Computed values

## interstitial In in organosilicate glass (SiCOH) where methyl groups number one-third of the Si atoms, charge q = +1, average of all cells
DFT (r2SCAN) results
remark: the glass is a bond-switching model
Bader net charge qB of In at the initial site of the migration path: 0.90 e
M_tot (initial state of migration): 0 Bohr magnetons
shortest interatomic distance to In in the initial state of migration: 2.61 Å
glass strain energy at the initial minimum of the migration path: 0.30 eV

## CH3N(CH2)CH3* + O* → CH3N(CH)CH3* + OH* on W(110)
harmonic transition-state theory on RPBE//rev-vdW-DF2 results
log10 of the site-normalized forward rate constant in s⁻¹ at unit coverages, 200 °C: -0.8
log10 of the site-normalized forward rate constant in s⁻¹ at unit coverages, 300 °C: 1.6
log10 of the site-normalized forward rate constant in s⁻¹ at unit coverages, 400 °C: 3.3
log10 of the site-normalized backward rate constant in s⁻¹ at unit coverages, 300 °C: 8.6

## a-InGaZnO4 (cooling rate 3 K/ps), Ga atom (bonded to 4 O; 2.32 Å from the defect) at interstitial H (charge +1; as a hydroxyl; nearest metals Ga at 2.3 Å, Zn at 2.4 Å, Zn at 2.5 Å, Ga at 2.6 Å and Zn at 3.2 Å)
LAK on r2SCAN geometries results
remark: such values missed their lab check; a learned potential made the glass
gallium-71 quadrupolar coupling C_Q: 11.1 MHz

## 4H-SiC (P63mc) with a substitutional Sb concentration of 1.0×10²¹/cm³ (2.08% of C lattice sites), neutral dopant in a periodic supercell, hexagonal site with 4 Si neighbors, undoped r2SCAN lattice parameters, 3m site symmetry, without SOC
LAK on r2SCAN geometries results
remark: not checked against measurements; another form is close in energy, and other methods may prefer it; the conduction band edge is ill-defined
shift of the lowest split CBM level upon doping: -0.607 eV
Bloch spectral weight of the lowest-lying level of the split CB edge: 21 %
doping-induced shift of the second-lowest level of the split conduction band edge: -0.144 eV
Bloch spectral weight of the next-to-lowest level of the split CB edge: 10 %
shift ΔE of the third-lowest CBM-derived level upon doping: 0.004 eV
spectral weight of the third-lowest level into which the conduction band edge splits: 63 %

## trimethylsiloxy-functionalized α-cristobalite SiO2(101) (2.4 OSiMe3 and 2.4 OH per nm²) with adsorbed MoOCl4, coverage 0.61 × 10¹⁴ cm⁻², molecular state
rev-vdW-DF2//r2SCAN+rVV10 results
remark: not checked against measurements; one of several forms of this termination
binding energy to the surface (negative if bound): -0.48 eV

## P42/nmc Ce:ZrO2 (12.5% Ce on the cation sublattice, dopants filling adjacent (100) cation planes in sequence, indexed in the polar-phase cell), fully relaxed Zr28Ce4O64 supercell
DFT (r2SCAN) results
shortest cell edge in the pseudocubic setting: 5.134 Å
intermediate edge length of the pseudocubic cell: 5.135 Å
longest pseudocubic lattice parameter: 5.266 Å

## amorphous ternary oxide containing indium and zinc in a mole ratio of 1 to 5, O atom (neighbours Zn at 1.89 Å (which has 4 O), Zn at 1.93 Å (4 O), In at 2.09 Å (5 O); 3.3 Å from the defect) at an O vacancy (charge +1; the missing O was bonded to 3 In; nearest metals In at 2.0 Å, In at 2.0 Å, In at 2.2 Å, Zn at 3.2 Å and Zn at 3.2 Å)
HSE06 on r2SCAN geometries results
remark: a learned potential made the glass; it may ionize in a larger cell; this form is never the stable one in HSE06
s-orbital spin population in the atom's PAW sphere: 0.004 electrons
np↑ − np↓ within the atomic PAW sphere: 0.057 electrons

## dissociation of adsorbed OH into adsorbed H and O on Co/Si-terminated CoSi(100)
harmonic transition-state theory on r2SCAN+rVV10//rev-vdW-DF2 results
remark: the same calculation in rev-vdW-DF2 missed its lab check on barriers; the energy of spin polarization is rev-vdW-DF2's; the slab's lower magnetic state isn't used
base-10 logarithm of the forward reaction rate constant in s⁻¹ at 200 °C: 1.6
base-10 logarithm of the forward reaction rate constant in s⁻¹ at 300 °C: 3.6
base-10 logarithm of the forward reaction rate constant in s⁻¹ at 400 °C: 5.0
log10 of the site-normalized backward rate constant in s⁻¹ at unit coverages, 300 °C: 5.1

## gaseous triisopropoxoaluminium (Al(OiPr)3), Al atom (bonded to 3 O), gas phase, single molecule
RPBE ΔSCF on r2SCAN+rVV10 geometries results
remark: its lab check passed, but lacked some of these elements
ΔEB(Al 2p3/2) relative to Al bound to 3 Cl in AlCl3(g): -2.67 eV

## dissociative ionization of gaseous PI by electron impact to give P + I⁺ + 2 e⁻
PBE0-D3(BJ)//ωB97X-D3(BJ) results
remark: not checked against measurements
thermodynamic threshold (T = 0 K): 12.70 eV

## 4H-SiC, As substituting for Si adjacent to a C vacancy, hk configuration, Si(h) and C(k) sites, total magnetic moment 0 μ_B for q = +3 and 1 μ_B for q = +2
HISS results
remark: the pair isn't bound at some charges; such values missed their lab check
reorganization energy in charge state +3, from the optimized geometry of charge state +2: 0.59 eV
Huang–Rhys S of the final charge state +3 after a vertical transition at the geometry of charge state +2: 15
ħω_eff, charge state q = +3, along the +3/+2 configuration coordinate: 35 meV
reorganization energy in charge state +2, from the optimized geometry of charge state +3: 0.56 eV
Huang–Rhys S of the final charge state +2 after a vertical transition at the geometry of charge state +3: 14
ħω_eff, charge state q = +2, along the +3/+2 configuration coordinate: 34 meV

## acid dissociation [Ga(H3SiO4)(H2O)5]²⁺ ⇌ [Ga(H3SiO4)(OH)(H2O)4]⁺ + H⁺ in water, ligand, in any protonation state: silicate
ωB97M-V/C-PCM//B3LYP-D4 with no outer waters and a literature proton hydration energy results
remark: the same calculation in ωB97M-V/SMD missed its lab check
acid ionization constant (pK_a) at 25 °C: -7.8

## gaseous GaH2(OiPr), name: dihydrido(isopropoxo)gallium
binary-encounter-Bethe (BEB) theory on Hartree-Fock orbitals with an ωB97M-V threshold results
remark: not checked against measurements
peak total electron-impact ionisation cross-section: 13.1 Å²
electron energy at the peak of the ionisation cross section: 80 eV

## amorphous In-Ga-Zn oxide (In:Ga:Zn = 1:3:6), O atom (bonded to 1 In, 1 Ga and 1 Zn; to 1 In, 1 Ga and 2 Zn without the defect; 1.62 Å from the defect) at interstitial H (charge -1; as a hydroxyl; nearest metals Zn at 2.4 Å, Zn at 2.4 Å, Zn at 2.6 Å, Ga at 2.7 Å and Ga at 2.8 Å)
DFT (r2SCAN) results
remark: such values missed their lab check; a learned potential made the glass; metals trap two of the electrons, and in HSE06 such forms are almost never as stable as charge +1; includes a lasting rearrangement of the glass; the sign means little, as η is near 1
¹⁷O C_Q: 3.85 MHz
EFG asymmetry parameter η: 0.94

## CH3CH(CH3)NC(CH3)NC(CH2)CH2* + O* → CH3CH(CH2)NC(CH3)NC(CH2)CH2* + OH* on Cu(111)
r2SCAN+rVV10//rev-vdW-DF2 results
remark: the same calculation in rev-vdW-DF2 missed its lab check
activation energy Ea (reference: reactants adsorbed separately): 1.22 eV

## adsorbed CH2CHCHCH2 on Rh(211)
optB88-vdW//rev-vdW-DF2 results
remark: the same calculation in rev-vdW-DF2 missed its lab check on binding energies
ΔG_ads (harmonic approximation, 200 °C, 10 Pa): -1.47 eV
ΔG_ads (harmonic approximation, 300 °C, 10 Pa): -1.20 eV
ΔG_ads (harmonic approximation, 400 °C, 10 Pa): -0.93 eV